Relaxed structures from a DFT study of these cases:
- an N dangling bond (backed by two Si) with added H near the interface of Si3N4 on the polar faces of GaN
- an N dangling bond (backed by two Si) near the interface of Si3N4 on the polar faces of GaN

They can include metastable forms and reference structures, such as a clean host or a free molecule. Learned potentials proposed many of the starting structures, and made any amorphous part.

A periodic cell (Ga75H21N146Si50), relaxed in r2SCAN:
292
Lattice="11.4786 0 0 -0.4415 11.4701 0 -0.2932 -0.2245 23.9293" pbc="T T T"
N 10.187 1.229 0.443
N 0.043 6.613 0.545
N 7.468 10.397 0.55
N 9.187 4.395 0.692
N 1.704 0.423 0.832
N 7.004 1.967 0.76
N 3.839 2.708 0.845
N 0.769 3.56 0.84
N 6.133 4.967 0.773
N 2.161 8.837 0.824
N 10.562 9.621 0.767
N 4.266 11.076 0.776
N 3.071 5.769 0.868
N 8.325 7.329 0.912
N 5.259 8.051 0.862
Ga 8.748 2.489 1.238
Ga 9.199 10.942 1.229
Ga 6.613 0.209 1.281
Ga 10.147 7.83 1.338
Ga 0.413 1.664 1.357
Ga 5.701 3.147 1.406
Ga 10.952 4.864 1.423
Ga 1.788 7.012 1.37
Ga 7.047 8.688 1.38
Ga 0.846 10.177 1.384
Ga 3.373 0.905 1.482
Ga 2.585 4.083 1.473
Ga 7.849 5.554 1.461
Ga 4.762 6.232 1.454
Ga 3.907 9.312 1.483
N 9.216 10.924 3.232
N 6.556 0.166 3.285
N 0.367 1.73 3.333
N 8.803 2.497 3.251
N 10.973 4.823 3.341
N 10.116 7.839 3.298
N 7.01 8.628 3.332
N 3.482 0.942 3.415
N 5.662 3.244 3.361
N 2.576 3.996 3.412
N 7.878 5.542 3.377
N 4.823 6.301 3.401
N 1.698 7.079 3.352
N 3.914 9.349 3.392
N 0.824 10.117 3.355
Ga 7.02 1.961 3.912
Ga 10.53 9.644 3.947
Ga 1.688 0.44 3.992
Ga 10.093 1.218 3.958
Ga 3.91 2.729 4.031
Ga 0.807 3.499 3.999
Ga 9.214 4.259 3.976
Ga 6.115 5.01 4.022
Ga 3.027 5.8 3.994
Ga -0.05 6.595 4.014
Ga 8.342 7.348 3.965
Ga 5.26 8.084 4.013
Ga 2.127 8.853 4.017
Ga 7.462 10.414 3.952
Ga 4.375 11.147 4.009
N 10.097 1.214 5.931
N 7.011 1.97 5.896
N 9.219 4.268 5.927
N 8.34 7.346 5.919
N 10.532 9.645 5.914
N 7.459 10.405 5.915
N 1.694 0.45 5.96
N 3.908 2.738 5.978
N 0.814 3.504 5.953
N 6.121 5.022 5.959
N 3.026 5.8 5.953
N -0.063 6.578 5.96
N 5.242 8.092 5.957
N 2.137 8.869 5.964
N 4.358 11.153 5.963
Ga 7.891 5.555 6.549
Ga 6.57 0.198 6.579
Ga 3.459 0.954 6.608
Ga 0.381 1.724 6.615
Ga 8.765 2.481 6.566
Ga 5.685 3.23 6.583
Ga 2.582 4.017 6.602
Ga 10.983 4.783 6.588
Ga 4.794 6.299 6.587
Ga 1.715 7.082 6.594
Ga 10.1 7.876 6.581
Ga 7.011 8.623 6.56
Ga 3.909 9.366 6.59
Ga 0.811 10.143 6.612
Ga 9.216 10.905 6.589
N 6.554 0.19 8.544
N 8.762 2.493 8.524
N 5.675 3.232 8.537
N 10.996 4.788 8.542
N 7.885 5.567 8.49
N 4.794 6.289 8.538
N 1.721 7.086 8.536
N 10.11 7.902 8.536
N 7.001 8.626 8.507
N 3.899 9.354 8.536
N 3.454 0.96 8.567
N 0.392 1.725 8.591
N 2.583 4.016 8.56
N 0.819 10.143 8.585
N 9.216 10.906 8.555
Ga 9.206 4.298 9.122
Ga -0.053 6.601 9.137
Ga 8.338 7.354 9.118
Ga 5.24 8.081 9.136
Ga 10.088 1.224 9.188
Ga 6.999 1.973 9.184
Ga 3.904 2.745 9.211
Ga 0.837 3.512 9.24
Ga 6.134 5.016 9.152
Ga 3.02 5.799 9.199
Ga 2.141 8.858 9.217
Ga 7.447 10.395 9.182
Ga 4.327 11.137 9.171
Ga 1.712 0.439 9.274
Ga 10.547 9.676 9.275
N 9.198 4.341 11.05
N 8.346 7.379 11.035
N 10.065 1.243 11.131
N 6.144 4.986 11.108
N 3.011 5.804 11.148
N -0.059 6.638 11.059
N 5.25 8.048 11.075
N 4.285 11.092 11.11
N 6.996 1.957 11.155
N 3.9 2.755 11.169
N 0.831 3.528 11.24
N 2.151 8.834 11.179
N 7.432 10.393 11.154
N 1.721 0.427 11.258
N 10.556 9.741 11.314
Ga 6.481 0.153 11.726
Ga 8.776 2.565 11.699
Ga 10.961 4.869 11.653
Ga 7.873 5.626 11.72
Ga 4.803 6.255 11.715
Ga 10.09 7.899 11.741
Ga 7.001 8.587 11.71
Ga 0.355 1.71 11.849
Ga 5.671 3.216 11.774
Ga 1.677 7.052 11.82
Ga 3.937 9.282 11.752
Ga 3.493 0.962 11.86
Ga 2.609 4.052 11.925
Ga 9.129 11 11.866
Ga 0.931 10.105 12.008
H 3.756 1.109 13.442
H 0.212 1.516 13.387
N 6.109 -0.013 13.562
N 8.942 2.952 13.553
N 10.792 5.203 13.587
N 8.081 5.785 13.641
N 5.02 6.111 13.616
N 9.993 7.826 13.643
N 6.985 8.295 13.605
N 1.401 7.128 13.746
N 2.959 4.275 13.802
N 4.061 8.684 13.753
N 9.024 -0.01 13.942
N 5.584 3.132 13.869
H -0.015 4.538 14.004
N 1.564 9.815 13.966
H 6.557 3.378 14.087
Si 9.148 4.576 14.085
H 4.261 9.625 14.129
Si 8.396 7.43 14.171
Si 5.502 7.62 14.218
Si -0.22 6.839 14.273
Si 4.564 4.651 14.361
H 0.452 2.656 14.456
Si 2.385 8.337 14.488
H 9.327 10.966 14.488
Si 5.607 1.322 14.59
Si 6.963 11.16 14.642
Si 8.835 1.711 14.714
N 0.555 3.4 15.153
N 7.259 1.369 15.294
Si 2.179 3.904 15.269
Si 0.886 10.592 15.261
N 1.517 0.799 15.517
N 10.662 10.64 15.689
N 9.205 4.327 15.751
N 4.663 0.453 15.923
N 10.098 1.835 15.911
N 3.371 2.732 15.853
N 5.701 7.663 15.934
N 8.461 7.867 15.886
N -0.391 6.786 16.025
N 6.599 10.18 15.972
N 4.713 4.829 16.095
Si 10.615 3.457 16.174
N 2.81 8.046 16.179
Si -0.109 0.799 16.294
Si 3.022 1.169 16.283
H 9.043 5.114 16.366
N 1.955 5.253 16.403
Si 7.042 8.598 16.514
Si 9.803 7.581 16.915
Si 4.377 7.931 16.922
N 1.276 10.018 16.904
Si 4.542 3.336 16.987
Si 5.28 10.865 16.957
H 6.426 2.051 17.091
Si 3.45 5.391 17.208
Si 0.5 5.747 17.16
Si -0.376 10.191 17.312
N 11.073 4.202 17.618
Si 2.503 9.165 17.609
N 4.241 9.579 17.561
N 5.694 2.354 17.74
N 2.591 1.34 17.932
H 6.803 6.049 17.858
N -0.152 0.309 18.018
N 10.296 8.909 17.96
N 9.391 6.429 18.105
N 4.062 6.695 18.115
N 6.841 0.107 18.245
N 3.497 3.997 18.202
N 7.07 8.777 18.238
H 2.006 0.617 18.323
N 0.602 6.74 18.597
H 8.738 2.13 18.655
Si 7.917 5.992 18.815
Si 2.673 2.723 18.933
Si 7.336 10.358 19.031
N 9.636 2.198 19.129
Si 10.055 3.879 19.056
Si 5.907 1.279 19.185
N 8.35 4.42 19.344
N 2.096 8.845 19.344
Si 10.347 0.674 19.436
Si 10.564 6.503 19.385
N 8.973 10.666 19.536
Si 10.085 9.289 19.662
Si 4.272 6.266 19.835
Si 6.517 8.138 19.824
Si 1.601 7.259 19.949
N 4.979 -0.09 20.021
N 1.311 3.019 19.972
N 3.837 2.282 20.1
N 10.93 4.964 20.08
N 5.424 4.894 20.178
N 2.562 5.85 20.278
N 7.494 6.832 20.289
N 9.893 7.758 20.336
N 4.883 7.905 20.32
N 6.402 2.47 20.399
N 2.127 0.314 20.501
Si 7.117 4.036 20.453
N 6.635 9.742 20.489
Si 1.126 4.645 20.615
N -0.053 9.882 20.616
Si 1.678 10.055 20.581
Si 3.752 0.738 20.792
Si 4.896 3.363 20.764
Si 4.777 9.717 20.777
N 10.983 0.935 21.147
Si 1.117 1.593 21.057
H -0.41 10.701 21.126
Si 8.704 7.332 21.495
H 0.158 8.217 21.532
N 0.705 7.357 21.57
N 3.071 9.852 21.695
N 8.356 0.301 22.184
N 7.362 4.299 22.19
N 0.787 4.816 22.325
N 4.506 3.628 22.42
N 9.565 5.992 22.366
N 8.206 8.64 22.41
Si 7.298 10.071 22.441
N 4.048 0.941 22.471
H 7.562 0.89 22.47
Si 9.8 1.259 22.52
N 1.67 2.291 22.541
N 10.123 3.03 22.526
N 5.396 10.034 22.498
H 5.484 6.105 22.572
Si -0.153 6.219 22.656
Si 8.973 4.382 22.848
Si 0.378 3.346 23.049
Si 5.785 4.709 22.957
H 5.282 9.158 23.009
Si 3.85 10.829 22.979
Si 3.409 2.413 23.059
H 1.911 8.599 23.731
H 10.227 9.357 23.675
H 8.028 7.242 23.824
H 4.885 7.668 23.786
